DFT (PBE) gives a (001) slab of wolframite NiWO4 (9.9 Å thick layer) an electron affinity of 5.97 eV.
MACE-MPA-0 (machine-learned potential) predicts that a (001) slab of ordered W0.5Mo0.5Si2 (space group I41/amd, No. 141) (15.6 Å thick layer) has a surface energy of 2.23 J/m2.
When Si0.5Ge0.5 (alloy, amorphous) is measured, the optical gap is 1.45 eV (film, hydrogenated a-Si,Ge:H, about 50 at.% Ge, glow discharge, Tauc plot). hybrid DFT (HSE06) gives a (110) slab of zinc-blende Si0.5Ge0.5 (9.8 Å thick hydrogen-passivated film) a calculated band gap of 1.73 eV.
DFT (PBE) predicts that a neutral native Nb interstitial in ilmenite-type LiNbO3 (space group R-3, No. 148) (40-site supercell) has a largest shift of a host atom of 0.533 Å.
DFT (PBE) predicts that TiMo2NiGe8 (space group Pm, No. 6) has a density of states within about 0.4 eV of the Fermi level of 0.365 states/eV per atom.
PBE+D3(BJ) gives a 2D sheet of PdTaNbS6 (space group Cm, No. 8) (layer count 1) a density of states within about 0.2 eV of the Fermi level of 0.158 states/eV per atom.
r²SCAN+D3(BJ) predicts that a (11-20) slab of wurtzite AlAs (space group P63mc, No. 186) (6.0 Å thick layer) (remark: doubtful: it includes the strain energy of another functional's geometry) has a surface energy of 0.97 J/m2.
PBEsol+D3(BJ) gives a neutral interstitial H atom in ZnGeN2 (space group P3m1, No. 156) (pure-element reservoirs, 36-atom supercell) (remark: doubtful: it includes the strain energy of another functional's geometry) a defect formation energy of 0.39 eV.